ordered Sn0.5Si0.5C (space group #25) by rev-vdW-DF2 -> calculated band gap 0.00 eV